Computed values

* amorphous Ga-Zn-O with Ga:Zn = 5:1, Ga atom (bonded to 4 O; 2.48 Å from the defect) at an O vacancy (charge +2; the missing O was bonded to 3 Ga and 1 Zn; nearest metals Zn at 2.3 Å, Ga at 2.4 Å, Ga at 2.5 Å, Ga at 2.6 Å and Ga at 3.2 Å): r²SCAN (remark: such values missed their lab check; a learned potential made the glass; includes a lasting rearrangement of the glass) ⁷¹Ga quadrupolar coupling constant C_Q -17.1 MHz, EFG tensor asymmetry 0.24
* amorphous In-Ga-O with In:Ga = 1:1, Ga atom (bonded to 4 O; 2.82 Å from the defect) at an O vacancy holding one H (charge +1; as H on metal; the missing O was bonded to 1 In and 2 Ga; nearest metals Ga at 1.9 Å, In at 2.3 Å, Ga at 2.8 Å, In at 3.5 Å and In at 3.6 Å): r²SCAN (remark: such values missed their lab check; a learned potential made the glass) ⁷¹Ga quadrupolar coupling constant C_Q 23.0 MHz, EFG tensor asymmetry 0.88
* amorphous Ga-Zn oxide (Ga:Zn = 1:2), Ga atom (bonded to 4 O; 3.47 Å from the defect) at an O vacancy with one H 4.0 Å away (charge -1; as H on metal; the missing O was bonded to 1 Ga and 2 Zn; the metals nearest to the vacant site are Zn at 1.4 Å, Zn at 1.7 Å, Ga at 2.1 Å, Ga at 3.1 Å and Zn at 3.2 Å): LAK on r2SCAN geometries (remark: such values missed their lab check; a learned potential made the glass; metals trap two of the electrons, and in HSE06 such forms are almost never as stable as charge +1) ⁷¹Ga quadrupolar coupling constant C_Q 15.9 MHz
* a-Ga2O3, Ga atom (bonded to 4 O; to 5 O without the defect; 3.45 Å from the defect) at interstitial H (charge -1; as a hydroxyl; nearest metals Ga at 2.4 Å, Ga at 2.5 Å, Ga at 2.8 Å, Ga at 3.0 Å and Ga at 3.0 Å): LAK on r2SCAN geometries (remark: such values missed their lab check; a learned potential made the glass; metals trap two of the electrons; includes a lasting rearrangement of the glass) ⁷¹Ga quadrupolar coupling constant C_Q 21.9 MHz
* a-In–Ga–Zn–O with cation ratio In:Ga:Zn = 1:3:2, Ga atom (bonded to 4 O; 3.42 Å from the defect) at interstitial H (charge -1; as H on metal; nearest metals In at 1.9 Å, Ga at 1.9 Å, Zn at 2.0 Å, Ga at 3.1 Å and Ga at 3.3 Å): HSE06 on r2SCAN geometries (remark: such values missed their lab check; a learned potential made the glass; usually not the lowest form at this charge) ⁷¹Ga quadrupolar coupling constant C_Q -17.9 MHz
* amorphous Ga-Zn-O with Ga:Zn = 1:1, Ga atom (bonded to 4 O; 3.64 Å from the defect) at an O vacancy (charge 0; the missing O was bonded to 4 Zn; nearest metals Zn at 1.8 Å, Zn at 1.8 Å, Zn at 1.9 Å, Zn at 3.0 Å and Ga at 3.3 Å): r²SCAN (remark: such values missed their lab check; a learned potential made the glass) ⁷¹Ga quadrupolar coupling constant C_Q 17.5 MHz, EFG tensor asymmetry 0.48
* a-In–Ga–Zn–O with cation ratio In:Ga:Zn = 1:4:1, Ga atom (bonded to 5 O; to 4 O without the defect; 2.53 Å from the defect) at interstitial H (charge -1; as a hydroxyl; nearest metals Zn at 2.4 Å, Ga at 2.5 Å, Zn at 2.6 Å, Ga at 2.6 Å and In at 3.1 Å): LAK on r2SCAN geometries (remark: such values missed their lab check; a learned potential made the glass; metals trap two of the electrons, and in HSE06 such forms are almost never as stable as charge +1; includes a lasting rearrangement of the glass) ⁷¹Ga quadrupolar coupling constant C_Q 14.9 MHz
* a-In–Ga–Zn–O with cation ratio In:Ga:Zn = 2:3:1, Ga atom (bonded to 5 O at 1.84 to 2.34 Å), defect-free, melt-quenched sample 3: r2SCAN with semicore states (remark: such values missed their lab check; a learned potential made the glass) ⁷¹Ga quadrupolar coupling constant C_Q -6.9 MHz
* amorphous In-Ga oxide (In:Ga = 3:1), Ga atom (bonded to 5 O at 1.90 to 2.07 Å), defect-free, quenched sample 8: r2SCAN with semicore states (remark: such values missed their lab check; a learned potential made the glass) ⁷¹Ga quadrupolar coupling constant C_Q -13.6 MHz
* a-In–Ga–Zn–O with cation ratio In:Ga:Zn = 2:1:3, Ga atom (bonded to 4 O; 3.83 Å from the defect) at interstitial H (charge +1; as a hydroxyl; nearest metals Zn at 2.3 Å, Ga at 2.5 Å, Ga at 2.6 Å, In at 2.6 Å and In at 2.9 Å): HSE06 on r2SCAN geometries (remark: such values missed their lab check; a learned potential made the glass) ⁷¹Ga quadrupolar coupling constant C_Q -23.0 MHz
* amorphous In-Ga-O with In:Ga = 1:5, Ga atom (bonded to 4 O; to 5 O without the defect; 2.22 Å from the defect) at an O vacancy (charge +2; the missing O was bonded to 3 Ga; nearest metals Ga at 2.2 Å, Ga at 2.6 Å, Ga at 2.9 Å, Ga at 3.1 Å and Ga at 3.1 Å): HSE06 on r2SCAN geometries (remark: such values missed their lab check; a learned potential made the glass) ⁷¹Ga quadrupolar coupling constant C_Q -16.2 MHz
* a-In–Ga–Zn–O with cation ratio In:Ga:Zn = 1:2:1, Ga atom (bonded to 4 O at 1.82 to 1.87 Å) (the higher in coupling of 2 such), defect-free, melt-quenched sample 7: LAK on r2SCAN geometries (remark: such values missed their lab check; a learned potential made the glass) ⁷¹Ga quadrupolar coupling constant C_Q 10.6 MHz
* amorphous Ga-Zn-O with Ga:Zn = 2:1, Ga atom (bonded to 5 O; 3.44 Å from the defect) at an O vacancy (charge 0; the missing O was bonded to 2 Ga and 1 Zn; nearest metals Ga at 1.4 Å, Ga at 1.5 Å, Zn at 2.1 Å, Zn at 3.1 Å and Ga at 3.1 Å): LAK on r2SCAN geometries (remark: such values missed their lab check; a learned potential made the glass) ⁷¹Ga quadrupolar coupling constant C_Q 19.6 MHz
* amorphous In-Ga-O with In:Ga = 2:1, Ga atom (bonded to 4 O; 3.03 Å from the defect) at interstitial H (charge -1; as a hydroxyl; nearest metals Ga at 2.3 Å, Ga at 2.4 Å, In at 2.6 Å, In at 2.8 Å and Ga at 3.0 Å): LAK on r2SCAN geometries (remark: such values missed their lab check; a learned potential made the glass; it may ionize in a larger cell; metals trap two of the electrons, and in HSE06 such forms are almost never as stable as charge +1; includes a lasting rearrangement of the glass) ⁷¹Ga quadrupolar coupling constant C_Q 23.4 MHz
* amorphous In-Ga-O with In:Ga = 1:2, Ga atom (bonded to 4 O; 2.86 Å from the defect) at an O vacancy holding one H (charge -1; as H on metal; the missing O was bonded to 3 Ga; nearest metals Ga at 1.9 Å, Ga at 2.2 Å, Ga at 2.5 Å, Ga at 2.5 Å and Ga at 2.9 Å): r²SCAN (remark: such values missed their lab check; a learned potential made the glass; metals trap two of the electrons, and in HSE06 such forms are almost never as stable as charge +1; includes a lasting rearrangement of the glass; the sign means little, as η is near 1) ⁷¹Ga quadrupolar coupling constant C_Q 18.4 MHz, EFG tensor asymmetry 0.96
* low-density amorphous InGaZnO4 (5.24 g/cm³), Ga atom (neighbours O at 1.80, 1.84, 1.85 and 1.91 Å; nearest metal In at 3.11 Å; 3.76 Å from the defect) at interstitial H (charge +1; as a hydroxyl; nearest metals Ga at 2.4 Å, Ga at 2.6 Å, In at 2.8 Å, In at 3.1 Å and Zn at 3.3 Å): r²SCAN (remark: such values missed their lab check; a learned potential made the glass; includes a lasting rearrangement of the glass) ⁷¹Ga quadrupolar coupling constant C_Q -14.6 MHz, EFG tensor asymmetry 0.78
* a-In–Ga–Zn–O with cation ratio In:Ga:Zn = 2:1:2, Ga atom (bonded to 4 O; 3.25 Å from the defect) at an O vacancy (charge +2; the missing O was bonded to 2 In and 1 Ga; nearest metals Ga at 2.0 Å, In at 2.4 Å, In at 2.4 Å, Zn at 3.1 Å and Ga at 3.3 Å): LAK on r2SCAN geometries (remark: such values missed their lab check; a learned potential made the glass) ⁷¹Ga quadrupolar coupling constant C_Q 14.4 MHz
* a-In–Ga–Zn–O with cation ratio In:Ga:Zn = 1:3:6, Ga atom (bonded to 5 O at 1.83 to 2.20 Å), defect-free, melt-quenched sample 5: LAK on r2SCAN geometries (remark: such values missed their lab check; a learned potential made the glass) ⁷¹Ga quadrupolar coupling constant C_Q 28.2 MHz
* amorphous In-Ga-Zn oxide (In:Ga:Zn = 3:2:1), Ga atom (neighbours O at 1.83, 1.88 and 1.89 Å; H at 1.58 Å; nearest metal In at 3.07 Å; 1.58 Å from the defect) at an O vacancy holding two H (charge 0; as two H on metals; the missing O was bonded to 2 In and 2 Ga; nearest metals Ga at 1.6 Å, Ga at 1.9 Å, In at 2.9 Å, In at 3.4 Å and In at 3.5 Å): r²SCAN (remark: such values missed their lab check; a learned potential made the glass; includes a lasting rearrangement of the glass) ⁷¹Ga quadrupolar coupling constant C_Q 17.5 MHz, EFG tensor asymmetry 0.66
* a-In–Ga–Zn–O with cation ratio In:Ga:Zn = 1:1:2, Ga atom (with a share of the trapped electrons; neighbours O at 1.82, 1.87 and 1.91 Å; nearest metal Ga at 2.54 Å; 1.75 Å from the defect) at an O vacancy (charge 0; the missing O was bonded to 2 Ga and 1 Zn; nearest metals Ga at 1.5 Å, Ga at 1.7 Å, Zn at 2.0 Å, Zn at 3.5 Å and Ga at 3.6 Å): LAK on r2SCAN geometries (remark: such values missed their lab check; a learned potential made the glass; the sign means little, as η is near 1) ⁷¹Ga quadrupolar coupling constant C_Q 9.0 MHz, EFG tensor asymmetry 0.96